Co2Ni3Mo (P-6m2) by DFT (LDA) → mean density of states in a window of roughly ±0.2 eV centred on E_F 1.124 states/eV per atom, spin polarization ratio near the Fermi energy -47.94 %, maximum spin magnetic moment on a single atom 1.627 Bohr magnetons, atomic orbital magnetic moment (most magnetic element) 0.090 Bohr magnetons
Al4NiTi (F222) by DFT-r2SCAN → mean density of states in a window of roughly ±0.2 eV centred on E_F 0.720 states/eV per atom
AlZn2Zr5 (I4/mmm) by DFT-r2SCAN → mean density of states in a window of roughly ±0.2 eV centred on E_F 0.823 states/eV per atom, Voigt–Reuss–Hill shear modulus 42.91 GPa, aggregate Young's modulus Y (VRH) 113.1 GPa, C11 151.9 GPa, C12 70.56 GPa, C13 91.25 GPa
MnNiSi (P63/mmc) by PBEsol+SOC → mean density of states in a window of roughly ±0.2 eV centred on E_F 0.599 states/eV per atom, maximum spin magnetic moment on a single atom 2.272 Bohr magnetons, magnitude of the largest atomic orbital magnetic moment 0.011 Bohr magnetons